- rhombohedral Hf2C (space group R-3m): r2SCAN+D4 B_0 143 GPa
- cubic Na2HgTe (space group Fm-3m): r2SCAN+rVV10 B_0 25 GPa
- monoclinic Ti6N7 (space group Cm): r2SCAN B_0 256 GPa
- tetragonal Ru2O5 (space group P42/mnm): r2SCAN B_0 52 GPa
- hexagonal BaCuGe (space group P63/mmc): PBEsol B_0 53 GPa
- monoclinic Cs2W3O8F4 (space group C2): r2SCAN+rVV10 B_0 31 GPa
- rhombohedral TlScS2 (space group R-3m): r2SCAN+rVV10 B_0 59 GPa
- trigonal CaGaAlSi (space group P3m1): r2SCAN B_0 58 GPa
- cubic Er2Pd6Be (space group Fm-3m): r2SCAN B_0 146 GPa
- tetragonal SrTa2O6 (space group I4/mmm): r2SCAN B_0 217 GPa
- monoclinic Ca2HgO2(O2) (space group C2/m): r2SCAN B_0 71 GPa
- Ba3CaMgSi2N6 (space group Fdd2): r2SCAN B_0 83 GPa